At the r²SCAN+rVV10 level, an N atom (in C7H13N2Zr; bonded to 2 C and Zr) of the adsorbed product of the step O-Zr(C5H5)(NMe2)2* + NH3 → O-Zr(C5H5)(NH2)(NMe2)* + HNMe2 (earlier: ZrCp(NMe2)3 binds at O-H and loses NMe2 as HNMe2) on hydroxylated α-cristobalite SiO2(101) (single silanols, 4.9 OH/nm²) (coverage 0.61 × 10¹⁴ cm⁻²) (remark: the product may have lower forms) shows a shortest N–C bond length of 1.44 Å, a d_max(N–C) of 1.46 Å, a length of the N–Zr bond of 2.03 Å and a height above the topmost non-hydrogen atom of the adsorbate-free surface of 2.6 Å. According to r²SCAN+rVV10, an N atom (in C6H18HfN3; bonded to 2 C and Hf) of reacted Hf(NMe2)4 (split into C6H18HfN3 (on Hf and O) and C2H7N (with H from the slab, with no bond to the surface)) on surface-hydroxylated m-HfO2(-111) (2.3 OH_t and 2.3 OH_br per nm²) (coverage 0.76 × 10¹⁴ cm⁻²) (remark: other products may be lower) has a shortest N–C bond length of 1.45 Å, a d_max(N–C) of 1.46 Å, a length of the N–Hf bond of 2.06 Å and a height above the topmost non-hydrogen atom of the adsorbate-free surface of 2.9 Å.